Calculated properties

tetragonal Al2 Ba3 Hf3 [P-4m2] by SCAN (remark: doubtful: it includes the strain energy of another functional's geometry) => formation energy 0.49 eV/atom
tetragonal O6 Sn1 Sr2 Ti1 [I4/m] by PBE => formation energy -2.66 eV/atom
CsAg2Fe2F7 [I4/mmm] by PBE+U => formation energy -2.16 eV/atom
HfW2TiO8 [Pmmm] by PBEsol (remark: doubtful: it includes the strain energy of another functional's geometry) => formation energy -2.49 eV/atom
hexagonal La1 Ni4 Zn1 [P-6m2] by optB88-vdW (remark: doubtful: it includes the strain energy of another functional's geometry) => formation energy -0.36 eV/atom
orthorhombic F1 P1 V1 [Cmmm] by PW91 (remark: not the ground state) => formation energy -1.28 eV/atom
orthorhombic B1 N2 Sb1 [Pmmn] by r²SCAN (remark: doubtful: it includes the strain energy of another functional's geometry) => formation energy 0.19 eV/atom
orthorhombic O4 Sn1 Te1 [Pnma] by PBEsol => formation energy -0.92 eV/atom